Computed values

compound & functional & result \\
\hline
Ca incorporated into GaN & HSE06 configuration-coordinate curves (equal parabolas), with PBE+U band edges corrected to HSE06 & barrier to hole capture 0.0837 eV \\
C incorporated into Al9Ga27N36 & HSE06 configuration-coordinate curves (equal parabolas), with PBE+U band edges corrected to HSE06 & barrier to hole capture 0.274 eV \\
Mg in Al8Ga28N36 & HSE06 configuration-coordinate curves (equal parabolas), with PBE+U band edges corrected to HSE06 & barrier to hole capture 0.0205 eV \\
Zn incorporated into Al6Ga30N36 & VASP (PBE+U) & barrier to hole capture 0.0604 eV; log10 of the hole capture coefficient -5.12 cm³/s \\